Computed values

- methylated amorphous SiO₂ with 2.8 Si-CH₃/nm² and 1.4 OH/nm² (model of SiOCH), 1,2-ethanedithiol adsorbed, 1.45 nm² cell: r2SCAN+rVV10 (remark: one patch of a glass that a learned potential made; the slab may have a lower form) change in the cell's dipole moment on adsorption (positive if its positive end points outward) -0.11 e Å, zero-point correction to the adsorption energy 0.03 eV, harmonic entropy of adsorption (250 °C, 1 bar) -157 J/(mol K)
- TiN(111), with a full layer of O in the places of the next N, and H on one O in three, carrying the product of O-H* + RuCp2 → O-Ru(C5H5)* + CpH, H2 adsorbed, 0.93 nm² cell: r2SCAN+rVV10 change in the cell's dipole moment on adsorption (positive if its positive end points outward) -0.01 e Å, change in work function on adsorption 0.02 eV, zero-point correction to the adsorption energy 0.07 eV, harmonic entropy of adsorption (250 °C, 1 bar) -80 J/(mol K)
- a-Si₃N₄ with an areal density of 4.3 per nm² for NH₂ and 4.3 per nm² for NH, isopropanol adsorbed, 1.16 nm² cell: r2SCAN+rVV10 (remark: one patch of a glass that a learned potential made; the slab has a lower form) change in the cell's dipole moment on adsorption (positive if its positive end points outward) -0.08 e Å, zero-point correction to the adsorption energy 0.05 eV, harmonic entropy of adsorption (250 °C, 1 bar) -165 J/(mol K)
- pristine Ru(0001), NH3 adsorbed on a full inhibitor layer of acetic acid (bound by AcOH → C2H3O2* + ½ H2; 7.6 per nm²), 1.57 nm² cell: r2SCAN+rVV10 (remark: includes a rearrangement of the surface) change in the cell's dipole moment on adsorption (positive if its positive end points outward) 0.12 e Å, change in work function on adsorption -0.14 eV, zero-point correction to the adsorption energy 0.19 eV, harmonic entropy of adsorption (250 °C, 1 bar) -175 J/(mol K)
- OH-terminated amorphous Al₂O₃ (7.2 OH nm⁻²), FC6H4NH2 adsorbed, 1.11 nm² cell: r2SCAN+rVV10 (remark: one patch of a glass that a learned potential made; the slab has a lower form) change in the cell's dipole moment on adsorption (positive if its positive end points outward) 0.25 e Å, zero-point correction to the adsorption energy 0.09 eV, harmonic entropy of adsorption (250 °C, 1 bar) -197 J/(mol K)
- pristine Mo(110), octylphosphonic acid adsorbed, 1.54 nm² cell: r2SCAN+rVV10 (remark: crowded by its periodic images) change in the cell's dipole moment on adsorption (positive if its positive end points outward) 0.86 e Å, change in work function on adsorption -1.03 eV, zero-point correction to the adsorption energy -0.08 eV, harmonic entropy of adsorption (250 °C, 1 bar) -242 J/(mol K)
- OH-terminated amorphous HfO₂ (6.7 OH nm⁻²), benzenethiol adsorbed, 1.19 nm² cell: r2SCAN+rVV10 (remark: one patch of a glass that a learned potential made) change in the cell's dipole moment on adsorption (positive if its positive end points outward) 0.12 e Å, zero-point correction to the adsorption energy 0.04 eV, harmonic entropy of adsorption (250 °C, 1 bar) -181 J/(mol K)